NaCu2O4 (I41/a) by DFT (r2SCAN) -> bulk modulus 72 GPa
PdHf₂O₆ (C2/c, no. 15) by DFT (r2SCAN) -> volume 11.1 Å³ per atom